Calculated properties

[HSE06@PBE] intermetallic BaMg2Bi2 in No. 164: calculated bandgap energy = 1.2 eV
[PBE+D3(BJ)] lithium yttrium zinc phosphide (LiYZn6P5) in No. 107, under an applied pressure of 1 GPa: average DOS within approximately ±0.4 eV of the Fermi level = 0.243 states/eV per atom